Calculated properties

r2SCAN50 gives Cr incorporated on the Mo sublattice in W<sub>2</sub>MoTe<sub>6</sub> (#187) (1 out of 4) a calculated largest eigenvalue gap in the neighborhood of the Fermi level of 1.582 eV and a calculated HOMO-LUMO gap of 1.582 eV.
DFT (r2SCAN) predicts that the (100) surface of AuAg<sub>2</sub> (#71) (film thickness 10.0 Å) has a surface energy per unit area of 1.1 J m⁻².